Formula; Theory; Remark; Gate electrode EWF [eV]
crystalline ZrAlN2 gate electrode on a-HfSiO4, interfacial oxygen 7 nm⁻²; DFT-r2SCAN; "a learned potential made the glass; this method failed its lab check"; 5.960
crystalline Zr3HfN4 gate electrode on a-Al2O3, interfacial oxygen 2 nm⁻²; DFT-r2SCAN; "a learned potential made the glass; this method failed its lab check"; 3.647
CoTc gate electrode on a-HfSiO4; DFT-r2SCAN; "a learned potential made the glass; this method failed a lab check: effective work function on HfO₂"; 4.462
largely disordered Sr3Ti gate electrode on a-HfO2; DFT-r2SCAN; "a learned potential made the glass; this method failed its lab check"; 3.362